First-principles data

Q: What does rSCAN give for Rb2PdH2 [I4/mmm] (remark: doubtful: it includes the strain energy of another functional's geometry)?
A: The energy of formation is -0.3 eV per atom.

Q: What does HSE06 hybrid DFT give for zinc on the carbon site in CN [Pnnm] (1/16 substitution)?
A: The lattice constant a is 4.014 Å, the lattice constant b is 5.354 Å, the lattice constant c is 2.402 Å, the mean distance from the doped site to its 4 nearest neighbours is 1.867 Å and the change in volume per atom is 6.372 %.

Task: estimate the HSE06 hybrid DFT result for a neutral arsenic self-interstitial in ordered In0.2Ga0.8As0.2Sb0.8 [Cm] (supercell size: 30 atoms).
Answer: calculated widest gap near the Fermi level 0.505 eV and calculated gap between filled and empty levels 0.000 eV

Q: What does AM05 give for arsenic on the sulfur site in C4HgMnN4S4 [I-4] (1/8 substitution)?
A: The calculated widest gap near the Fermi level is 1.156 eV and the calculated gap between filled and empty levels is 0.382 eV.

Q: What does HSE06 hybrid DFT give for Cr2NbSe6 [C2/m]?
A: The net moment is 0.6 μB per atom.

Task: estimate the HISS result for the (100) surface of SrTcO3 [C2/m] (18.2 Å film).
Answer: calculated band gap 2.1 eV

Q: What does r2SCAN meta-GGA give for the neutral tin vacancy (site 2 of 3) in Ba2MnPt3Sn4 [P-4m2] (vs. pure elements, 30 atoms/cell)?
A: The defect formation energy is 1.9 eV.

Q: What does GAM give for the (001) surface of GaAlP2 [P21/m] (6.4 Å film)?
A: The ionization potential is 5.6 eV.